Simulation summary

triclinic AlGa$_6$InO$_{12}$ (#1) was studied in MACE-MPA-0 (machine-learned potential), where its G$_H$ equals 52.93 GPa, its E$_{VRH}$ equals 140.9 GPa, its frequency of the highest optical mode at Γ in the computed cell equals 755.3 cm^-1, its Voigt-Reuss-Hill Poisson ratio ν$_{VRH}$ equals 0.331, its longitudinal wave speed c$_L$ in a polycrystal equals 6.132 km/s and its isotropic aggregate V$_S$ equals 3.083 km/s.
orthorhombic Ge$_5$Si$_9$ (#44) was studied in GFN1-xTB (tight binding), where its G$_H$ equals 41.73 GPa and its E$_{VRH}$ equals 106.6 GPa.
Within EAM (force field), tetragonal CoFe$_7$Ni$_6$ (#123) is found to have a G$_H$ of 51.04 GPa, an E$_{VRH}$ of 136.5 GPa, an elastic stiffness coefficient c$_{11}$ of 256.9 GPa, an elastic stiffness coefficient c$_{12}$ of 35.72 GPa, an elastic stiffness coefficient c$_{13}$ of 124.5 GPa and an elastic stiffness coefficient c$_{33}$ of 170.4 GPa.
hexagonal MoSe$_2$Te$_2$W (#187) was studied in rev-vdW-DF2, where its G$_H$ equals 34.31 GPa, its E$_{VRH}$ equals 82.29 GPa, its elastic stiffness coefficient c$_{11}$ equals 157.4 GPa and its elastic stiffness coefficient c$_{12}$ equals 34.69 GPa.
tetragonal I$_2$Li$_4$PbSe$_2$ (#123) was studied in PET-OMat-S (machine-learned potential), where its G$_H$ equals 10.77 GPa, its E$_{VRH}$ equals 28.00 GPa, its elastic stiffness coefficient c$_{11}$ equals 41.18 GPa, its elastic stiffness coefficient c$_{12}$ equals 18.06 GPa, its elastic stiffness coefficient c$_{13}$ equals 15.09 GPa and its elastic stiffness coefficient c$_{33}$ equals 32.74 GPa.
Within SevenNet-l3i5 (machine-learned potential), monoclinic Al$_3$AsInPSb$_2$ (#8) is found to have a G$_H$ of 24.42 GPa, an E$_{VRH}$ of 64.12 GPa and a frequency of the highest optical mode at Γ in the computed cell of 358.0 cm^-1.
Within MACE-MPA-0 (machine-learned potential), orthorhombic AlAs$_4$Ga$_4$P (#44) is found to have a G$_H$ of 37.11 GPa, an E$_{VRH}$ of 95.11 GPa, a Voigt-Reuss-Hill Poisson ratio ν$_{VRH}$ of 0.282, a Vickers hardness predicted by an empirical model of 5.603 GPa, a longitudinal wave speed c$_L$ in a polycrystal of 5.153 km/s and an isotropic aggregate V$_S$ of 2.841 km/s.
triclinic Cd$_2$MgSe$_2$Te$_2$Zn (#1) was studied in MACE-MPA-0 (machine-learned potential), where its G$_H$ equals 15.69 GPa, its E$_{VRH}$ equals 41.67 GPa, its frequency of the highest optical mode at Γ in the computed cell equals 256.3 cm^-1, its E$_{mix}$ (ref. MgCd$_2$ZnTe$_4$ and MgCd$_2$ZnSe$_4$, both I-4) equals 8.183 meV/atom, its Voigt-Reuss-Hill Poisson ratio ν$_{VRH}$ equals 0.328 and its longitudinal wave speed c$_L$ in a polycrystal equals 3.537 km/s.
cubic Ba$_2$O$_6$SnTi (#225) was studied in optB86b-vdW, where its G$_H$ equals 102.3 GPa, its E$_{VRH}$ equals 253.0 GPa, its Voigt-Reuss-Hill Poisson ratio ν$_{VRH}$ equals 0.237, its longitudinal wave speed c$_L$ in a polycrystal equals 6.694 km/s, its isotropic aggregate V$_S$ equals 3.931 km/s and its Debye temperature from elastic wave velocities equals 545.2 K.
monoclinic Al$_4$As$_4$GaInSb$_2$ (#8) was studied in PET-OMat-S+D3(BJ) (machine-learned potential), where its G$_H$ equals 32.48 GPa, its E$_{VRH}$ equals 82.91 GPa, its frequency of the highest optical mode at Γ in the computed cell equals 356.0 cm^-1, its E$_{mix}$ (ref. GaAl$_2$As$_2$Sb and InAl$_2$As$_2$Sb, both Imm2) equals 3.545 meV/atom, its Voigt-Reuss-Hill Poisson ratio ν$_{VRH}$ equals 0.276 and its Vickers hardness predicted by an empirical model equals 4.905 GPa.
monoclinic AsP$_3$S$_{12}$Zr$_2$ (#6) was studied in DFT-PBE, where its G$_H$ equals 10.64 GPa, its E$_{VRH}$ equals 26.89 GPa, its frequency of the highest optical mode at Γ in the computed cell equals 611.1 cm^-1, its E$_{mix}$ (ref. ZrP$_2$S$_6$ and ZrAs$_2$S$_6$, both P42/m) equals 0.666 meV/atom, its Voigt-Reuss-Hill Poisson ratio ν$_{VRH}$ equals 0.263 and its longitudinal wave speed c$_L$ in a polycrystal equals 3.579 km/s.
trigonal Al$_3$NiSc$_2$ (#164) was studied in PET-OMat-S (machine-learned potential), where its G$_H$ equals 30.46 GPa, its E$_{VRH}$ equals 81.71 GPa, its frequency of the highest optical mode at Γ in the computed cell equals 360.1 cm^-1, its Voigt-Reuss-Hill Poisson ratio ν$_{VRH}$ equals 0.341, its longitudinal wave speed c$_L$ in a polycrystal equals 5.782 km/s and its isotropic aggregate V$_S$ equals 2.837 km/s.